When the bond-breaking step CH$_3$CH$_2$I* → CH$_3$CHI* + H* on iodine-precovered iridium (111), 4.8 I nm⁻² (slab cell with a surface area of 1.03 nm²) is calculated with harmonic transition-state theory on RPBE//rev-vdW-DF2, the log₁₀ of the reaction probability per gas-surface collision at 300 °C, without blocking by the layer is -21.6. We ran harmonic transition-state theory on RPBE//rev-vdW-DF2 on the reaction Mo(CH2CHCH2)Cp(CO)2* → Mo(CH2CCH2)Cp(CO)2* + H* on Mo(321) precovered with 10.8 H per nm² (slab cell with a surface area of 1.67 nm²) (remark: the barrier may be too low, as DFT didn't follow the whole path; may be too fast, as any rise to the separated fragments isn't counted) and found that its log₁₀ of the reaction probability per gas-surface collision at 300 °C, without blocking by the layer is -13.4. When the bond-breaking step CH$_3$CH$_2$OH* → CH$_2$CH$_2$OH* + H* on fluorine-precovered ruthenium (0001), 11.8 F nm⁻² (slab cell with a surface area of 1.02 nm²) is calculated with harmonic transition-state theory on rev-vdW-DF2 (remark: this method missed its lab check on clean surfaces' barriers; the barrier may be too high, as the path starts above the reactants' lowest state; any barrier to entering the layer is left out), the log₁₀ of the reaction probability per gas-surface collision at 300 °C, without blocking by the layer is -6.3. When the reaction Rh(hfac)(CO)2* → Rh(CO)2* + hfac* on Rh(111) precovered with 23.5 B per nm² (1.57 nm² cell, hfac: hexafluoroacetylacetonate) is calculated with harmonic transition-state theory on r2SCAN+rVV10//rev-vdW-DF2 (remark: the same calculation in rev-vdW-DF2 missed its lab check on clean surfaces' barriers; the layer has a lower arrangement that the search missed; the saddle has no imaginary mode on a rigid slab; the surface itself rearranges; the search may have missed a lower arrangement of the layer; DFT didn't follow the whole path; an earlier saddle may be higher; the slab's lower magnetic state isn't used; may be too fast, as any rise to the separated fragments isn't counted), the log₁₀ of the surface reaction probability per collision from the gas phase at 300 °C is 0.0.